Calculated properties

the gas-phase ligand exchange TiH2I2 + AlH3 → TiH3I + AlH2I; ωB97X-D3(BJ); length of the new titanium–hydrogen bond in the first reaction product 1.68 angstrom; Ti–H Mayer bond order in the first product (new bond) 0.97; charge on Ti in the first product from Hirshfeld population analysis 0.46 e; length of the newly formed Al–I bond in the second product 2.45 angstrom; Mayer's bond order for the new aluminum-iodine bond in the second-listed product 1.20; Hirshfeld charge on Al in the second product 0.46 e